First-principles data

Formula, Space group, System, Theory, Remark, Electron effective mass m* [m_e], observed
Li2NbBiO6, R3, -, r2SCAN+rVV10, -, 0.68, -
palmierite-type Sr3V2O8, -, uniaxial [0001] strain of +1.2%, vdW-DF, -, 2.32, -
γ-CuI, -, -, GGA-PBE, -, 0.15, "electron mass 0.33 m_e (from emission band temperature shift, exciton-electron collision emission)"
Cd3ZnTe4, Cm, "(001) biaxial strain, ε = +1.5%", GLLB-SC, -, 0.08, -
P2Se5, Fdd2, "(100) biaxial strain, ε = -2.4%", GGA-PBEsol, doubtful, 0.57, -
Ba3ZrTi2O9, P4mm, -, GGA-PBEsol, -, 0.64, -
SnSrHf2O6, Amm2, -, r²SCAN, doubtful, 1.01, -
MgHg4S5, I-4, -, r2SCAN+D4, -, 0.08, -
MgCdZn2O4, Pm, -, mBJ, -, 0.45, -
Li2TaNbS6, R3, -, RPBE, -, 1.25, -
cubic perovskite BaTiO3, -, "(001) biaxial strain, ε = -1.5%", r²SCAN, -, 0.61, "unstrained BaTiO3 (phase not stated): electron mass 10 m_e (smallest effective mass, slightly oxygen-deficient)"
Cd2SSe, P3m1, -, PBE+D3, -, 0.08, -
WMoTe4, P-6m2, -, TASK, doubtful, 0.86, -
SnGeSe2, Pmc2_1, uniaxial [100] strain of +1%, GLLB-SC, "doubtful: the k-points may have missed a band edge, or a crossing of bands", 0.24, -
GeSi4C5, I-4m2, -, r²SCAN, doubtful, 0.30, -
Al2B4N5As, Amm2, -, PBE+D3(BJ), -, 0.40, -
BiCuSeO, P4/nmm, -3% biaxial strain in the (110) plane, LDA, doubtful: the gap is so narrow that the bands may be inverted, 0.15, -
Ca3PH3, Pm-3m, -, GGA-PBE, -, 0.69, -
ScGa2AlO6, R3, -, r²SCAN, -, 0.38, -
MgZn5S4Te2, P3m1, +4.5% biaxial strain in the (0001) plane, GLLB-SC, -, 0.19, -
ZrSSe, -, "sheet, on the lattice of SnSSe", GGA-PBE, doubtful, 0.47, -
Ga10P8SbAs, Pm, -, PBE+D3, -, 0.09, -
Zn2SeTe, P3m1, -, TASK, -, 0.18, -
La2YLuO6, P3m1, -3% biaxial strain in the (0001) plane, r²SCAN, -, 1.50, -